When the VIr3/ZnSe(110) contact is calculated with r²SCAN, the interface energy is 1.62 J/m².
When In(101)/delafossite-structured PdCoO2(01−11) is calculated with r2SCAN+rVV10, the spacing is 1.07 Å.
We ran r2SCAN+rVV10 with HSE06 band edges on a Ru(0001) contact to α-In2Se3 monolayer (tetrahedral In down) (remark: the sheet didn't stay whole; this method failed a lab check: a barrier's change between two contacts, against spectra) and found that its electron barrier is -0.025 eV and its hole barrier is 1.563 eV.
When a bilayer of PdAsS is calculated with r2SCAN+rVV10, the normal stiffness is 80.8 GPa/nm, the shear stiffness is 11.4 GPa/nm and the gap between the layers' outermost nuclei is 2.561 Å.
When the ScRh/α-Ga2O3(0001) contact is calculated with r2SCAN with HSE06 band edges (remark: this method failed its lab check), the electron barrier is 0.28 eV and the hole barrier is 4.34 eV.
We ran r²SCAN on AuGa on Ga2AsP(110) and found that its interface energy is 0.80 J/m².
When R-3m LiCoO2(0001) on Fm-3m Mg2Sn(111) is calculated with r2SCAN+rVV10 with HSE06 band edges, the valence offset (film less substrate) is -3.91 eV and the conduction offset (film less substrate) is 0.30 eV.
We ran r²SCAN on an a-SiO2/mostly crystalline HfO2 interface with a 50/50 Mo/Pr mixed-oxide layer (remark: a learned potential made the glass) and found that its threshold shift is -0.447 V, its added thickness is 3.603 Å and its energy per cation from its crystalline oxide is -0.472 eV.